Ba2CN2I2 in C2/m, (010) surface, 9.5 Å film / HSE / ionization potential: 5.55 eV
tetragonal Y<sub>4</sub>SnBi<sub>2</sub> in I-42d, Al<sub>Sn</sub> center, 1/4 substitution / HSE / electronic DOS in a window of about ±0.4 eV centered on the Fermi energy: 0.768 states/eV per atom
h-WO<sub>3</sub> in P6/mmm, Ti<sub>W</sub> center, 16.7% Ti-doped / r²SCAN / cell length a: 7.394 Å / c-axis length: 3.810 Å / average distance from the dopant site to its 6 nearest neighbors: 1.937 Å / relative change in volume per atom: 0.763 %
cubic SrPtIn in P2<sub>1</sub>3, (001) surface plane, 14.0 Å thick film / GGA-PBEsol / electronic DOS in a window of about ±0.2 eV centered on the Fermi energy: 0.497 states/eV per atom
trigonal Sc<sub>2</sub>Au<sub>3</sub>In in P-3m1, (10-10) surface plane, 4.1 Å thick film / PET-OMat-S (machine-learned potential) / specific surface energy: 1.04 J m-2
orthorhombic PtNi<sub>2</sub>B in Cmcm, neutral V<sub>Ni</sub> center, 24-atom host supercell / GGA-PBEsol / electronic DOS in a window of about ±0.4 eV centered on the Fermi energy: 0.707 states/eV per atom
PdCu2Al in F-43m / PET-MAD-S 1.6 (machine-learned potential) / volume per atom: 12.9 A^3/atom
YNiIn in P-62m / r²SCAN / volume per atom: 20.0 A^3/atom
tetragonal Ca<sub>2</sub>Cu<sub>3</sub>NiAs<sub>4</sub> in P-4m2, neutral V<sub>As</sub> center (site 3 of 3), 30-atom host supercell / HSE / electronic DOS in a window of about ±0.4 eV centered on the Fermi energy: 0.323 states/eV per atom
In<sub>2</sub>PbF<sub>4</sub>, 2D sheet / r2SCAN+rVV10 / EA: 2.58 eV
cubic SnSi<sub>5</sub>N<sub>8</sub> in F-43m / RPA@r2SCAN / formation enthalpy: -0.80 eV per atom
monoclinic Pd<sub>3</sub>NiSi<sub>4</sub> in Pm / GGA-PBEsol / electronic DOS in a window of about ±0.4 eV centered on the Fermi energy: 0.291 states/eV per atom